Computed values

We ran transition-state theory on ωB97M-V//r2SCAN+rVV10 on the reaction O-H* + Ge2H6 → O-GeH2(GeH3)* + H2 on dried a-SiO2 substrate with strained Si exposed at the surface and free OH at 1.4 groups/nm² (supercell area 1.45 nm², p_gas = 10 Pa) (remark: r2SCAN+rVV10 missed its lab check on sticking probabilities; one patch of a glass that a learned potential made; the slab has a lower form; with estimated vibrations) and found that its log10 of the rate constant of the reaction from the adsorbed state in s⁻¹ (250 °C) is -8.9.